Sr2In2Si2PN5 in P1 | HLE17 | electron effective mass: 0.34 electron masses
CdHg$_{2}$MgSe$_{4}$ in P3m1, no. 156 | DFT-r2SCAN | electron effective mass: 0.04 electron masses
BaSr$_{2}$Te$_{4}$Zn in P2/m, no. 10 | DFT-r2SCAN | electron effective mass: 0.16 electron masses
AgCl$_{6}$InLi$_{2}$ in R3, no. 146 | DFT-PBEsol | electron effective mass: 0.47 electron masses
CsPbInCl6 in P312 | r2SCAN+rVV10 | electron effective mass: 1.09 electron masses
B2NP in P-4m2 | DFT-PBEsol (remark: doubtful: the gap is so narrow that the bands may be inverted) | electron effective mass: 0.23 electron masses
AgO$_{4}$SbZn in I$\bar{4}$, no. 82 | DFT-PBEsol (remark: doubtful: the gap is so narrow that the bands may be inverted) | electron effective mass: 0.24 electron masses
Zn5S2Se2Te in R3m | DFT-r2SCAN | electron effective mass: 0.16 electron masses
HfS$_{4}$Sn in I$\bar{4}$, no. 82 | DFT-PBEsol | electron effective mass: 0.61 electron masses
MgSeSrTe in R3m, no. 160 | DFT-PBEsol (remark: doubtful) | electron effective mass: 0.17 electron masses
InLiSe$_{3}$Zr in P2$_{1}$/m, no. 11 | DFT-HSE06 | electron effective mass: 0.86 electron masses
Ca$_{4}$O$_{7}$SeSn$_{2}$ in Pm, no. 6 | DFT-HSE06 | electron effective mass: 0.33 electron masses
ordered Mg$_{0.5}$Hg$_{0.5}$S in P$\bar{4}$m2, no. 115 | TASK | electron effective mass: 0.26 electron masses
Cs2KIn2I5 in C2/m | DFT-PBEsol | electron effective mass: 0.74 electron masses
Sr2SiO4 in I4/mmm | MVS | electron effective mass: 0.54 electron masses
SeSr$_{6}$Te$_{5}$ in C2/m, no. 12 | DFT-PBEsol (remark: doubtful) | electron effective mass: 0.34 electron masses
AlGaN$_{3}$Sc in I4mm, no. 107 | TASK (remark: doubtful) | electron effective mass: 0.34 electron masses
CdMg$_{2}$S$_{4}$Zn in I$\bar{4}$, no. 82 | DFT-r2SCAN | electron effective mass: 0.24 electron masses
Ca$_{2}$OTe in P4/nmm, no. 129 | r2SCAN+D4 | electron effective mass: 0.35 electron masses
CaO$_{3}$Sr$_{2}$ in P$\bar{3}$m1, no. 164 | SOGGA | electron effective mass: 0.51 electron masses
SrCd2TeO6 in R-3 | r2SCAN+D4 | electron effective mass: 0.31 electron masses
LiAgGa2S4 in I-4 | DFT-PBEsol | electron effective mass: 0.22 electron masses
Ga$_{4}$SSb$_{2}$Sn in I$\bar{4}$2m, no. 121 | TASK | electron effective mass: 0.06 electron masses
As$_{2}$Ga$_{2}$In$_{3}$P$_{3}$ in R3m, no. 160 | DFT-HSE06 | electron effective mass: 0.07 electron masses